Calculated properties

wurtzite aluminium nitride (P6<sub>3</sub>mc, No. 186), defect pair of Mg incorporated on the Al sublattice and Li incorporated on the Al sublattice, charge -1, spin 1, about Cs symmetry, nucleus: N with 3 Al at 1.82 to 1.85 Å and 1 Li at 1.92 Å, 3.23 Å from the atom with the most spin, mean of 2 alike by r²SCAN on HSE06 geometries -> ¹⁴N nuclear quadrupole coupling constant -0.50 MHz, atomic spin population (Voronoi partitioning) 0.087 electrons
wurtzite gallium(III) nitride (P6<sub>3</sub>mc, No. 186), defect pair of In incorporated on the Ga sublattice and B incorporated on the Ga sublattice, charge +1, spin 1/2, about C1 symmetry, nucleus: N with 4 Ga at 1.95 Å, 2.98 Å from the atom with the most spin by r²SCAN on HSE06 geometries -> ¹⁴N nuclear quadrupole coupling constant 0.24 MHz, atomic spin population (Voronoi partitioning) 0.050 electrons